Calculated properties

SrGa2Al2O7 (space group C2/c), random alloy
functional: HSE
calculated band gap: 4.9 eV

GexSi1−xO2 (x = 0.929) (space group P42/mnm), random alloy
functional: HSE
calculated band gap: 3.9 eV

InAlO3 (space group R-3c), random alloy
functional: HSE
calculated band gap: 4.1 eV

(AlxSc1−x)2O3 (x = 0.9375) (space group R-3c), random alloy
functional: HSE
calculated band gap: 7.6 eV

Ni0.875Mg0.125WO4 (space group P2/c), random alloy
functional: HSE
calculated band gap: 4.1 eV

Ca2P2S6 (space group C2/m)
functional: r2SCAN+rVV10
calculated band gap: 2.9 eV

HgxGe1−xTe (x = 0.633) (space group F-43m), random alloy
functional: HSE
remark: The cell didn't keep the structure that is given, since its atoms moved up to 1.7 Å from their sites and it was strained by 25%, so its values are those of a distorted form
calculated band gap: 0.8 eV

IrPtBi4 intermetallic (space group P2/m)
functional: r2SCAN+rVV10
calculated band gap: 0.0 eV

Ni0.5Fe1.5GeO4 (space group Fd-3m), random alloy
functional: HSE
calculated band gap: 2.0 eV

AgInTeS (space group I-42d), random alloy
functional: HSE
calculated band gap: 1.1 eV

AlxGa1−xN (x = 0.117) (space group P63mc), random alloy
functional: HSE
calculated band gap: 3.5 eV

LiTl2AsS4 (space group Fddd)
functional: r2SCAN+rVV10
calculated band gap: 1.8 eV

HfSnSe4 (space group P2/m)
functional: r2SCAN+rVV10
calculated band gap: 0.0 eV

ScH2Br (space group R-3m)
functional: r2SCAN+rVV10
calculated band gap: 0.4 eV

CdxZn1−xSe (x = 0.371) (space group F-43m), random alloy
functional: HSE
calculated band gap: 2.0 eV

AlxTi1−xN (x = 0.75) (space group P63mc), random alloy
functional: HSE
calculated band gap: 1.0 eV

Ba0.875Sr0.125Cu2O2 (space group I41/amd), random alloy
functional: HSE
calculated band gap: 2.6 eV

Hg0.891Mg0.109S (space group F-43m), random alloy
functional: HSE
calculated band gap: 0.8 eV

manganese iron molybdenum oxide Mn2FeMoO6 (space group P1)
functional: r2SCAN+U
calculated band gap: 0.8 eV

TaI2Cl3 (space group P-1)
functional: r2SCAN+rVV10
calculated band gap: 1.9 eV

GexSn1−xS (x = 0.375) (space group Pnma), random alloy
functional: HSE
calculated band gap: 1.4 eV

Ba2YRu0.5Ir0.5O6 (space group Fm-3m), random alloy
functional: HSE
calculated band gap: 1.6 eV

(AgxCu1−x)2ZnSiS4 (x = 0.875) (space group Pc), random alloy
functional: HSE
calculated band gap: 2.9 eV

(YxSc1−x)2Si2O7 (x = 0.35) (space group C2/m), random alloy
functional: HSE
remark: The cell didn't keep the structure that is given, since the atoms of one kind of site moved 0.12 Å together, so its values are those of a distorted form
calculated band gap: 6.4 eV